First-principles data

N on O's site next to interstitial H in monoclinic HfO2 (P21/c) (charge -1, spin 1/2, on the O site with 3 Hf at a mean 2.08 Å, about C1 symmetry, nucleus: Hf with 6 O at 2.11 to 2.25 Å, 1 N at 2.15 Å and 1 H at 2.39 Å, with the most spin) was studied in PBEsol on HSE06 geometries (remark: hardly checked against measurements for such a metal; this charge is never the stable one; the orbital term is left out, and may be large; the isotropic part lacks core polarization), where its isotropic component of the ¹⁷⁷Hf hyperfine tensor equals -4.96 MHz and its axial part (A∥ − A_iso)/2 of the ¹⁷⁷Hf hyperfine tensor equals 5.23 MHz.

A N–vacancy defect pair (N_O–v_O) in ordered Hf0.5Zr0.5O2 (Pc) (polar orthorhombic phase, Hf and Zr in alternate (001) planes, charge 0, spin 1/2, on the O site with 1 Hf and 2 Zr at a mean 2.11 Å and the O site with 2 Hf and 2 Zr at a mean 2.19 Å, about C1 symmetry, nucleus: Hf with 5 O at 2.08 to 2.19 Å and 1 N at 2.13 Å, 3.93 Å from the atom with the most spin) was studied in r2SCAN on HSE06 geometries (remark: the isotropic part lacks core polarization), where its isotropic component of the ¹⁷⁷Hf hyperfine tensor equals 59.8 MHz and its axial part (A∥ − A_iso)/2 of the ¹⁷⁷Hf hyperfine tensor equals 6.43 MHz.

Within r2SCAN on HSE06 geometries, a vacancy of Hf in HfSiO4 (I41/amd) (charge +1, spin 1/2, about C1 symmetry, nucleus: Hf with 8 O at 2.11 to 2.29 Å, 4.22 Å from the atom with the most spin) (remark: the state is in doubt; the isotropic part lacks core polarization) is found to have an isotropic component of the ¹⁷⁷Hf hyperfine tensor of -1.44 MHz and an axial part (A∥ − A_iso)/2 of the ¹⁷⁷Hf hyperfine tensor of 0.17 MHz.